formula, space group, case, theory, result
cubic perovskite SrTaO3, Pm-3m, -, r2SCAN+SOC, electronic density of states near the Fermi level (within about 0.2 eV) 0.227 states/eV per atom
Pt₈SeS₇, P1, "+1.6% uniaxial strain along [010], other dimensions held", HSE06, average distance from each atom to its closest neighbor 2.331 Å; smallest first-neighbour distance of sulfur 2.306 Å; longest S bond length in the first coordination shell 2.388 Å